DFT results

r2SCAN+rVV10 gives C20H22N4O6 [P-1] a V/N of 9.0 Å³/atom.

r2SCAN gives KLa5V2O13 [C2/m] a K/μ of 2.56, a P-wave velocity V_P of 5.38 km s⁻¹, a sound velocity v_T (shear mode) of 2.73 km s⁻¹, an average elastic wave velocity v_m of 3.06 km s⁻¹, a characteristic Debye temperature Θ of 362 K and a κ_L,min of 0.96 W/(m K).

r2SCAN+U gives LuCo2CmO6 [Pmc21] a principal component of the electric field gradient at the lutetium site of -14.6 ×10²¹ V/m², a (V_xx − V_yy)/V_zz at the Lu site of 0.13, an unsigned quadrupole coupling constant (QCC) of Lu of 1229 MHz, a position of the highest-frequency peak in the lutetium NQR spectrum of 263 MHz, a principal component of the electric field gradient at the cobalt site of -1.65 ×10²¹ V/m² and a (V_xx − V_yy)/V_zz at the Co site of 0.85.

r2SCAN predicts that TlPm(SeO4)2 [C2/m] has a principal component of the electric field gradient at the thallium site of -5.76 ×10²¹ V/m², a (V_xx − V_yy)/V_zz at the Tl site of 0.06, a principal component of the electric field gradient at the selenium site of -5.90 ×10²¹ V/m² and a (V_xx − V_yy)/V_zz at the Se site of 0.20.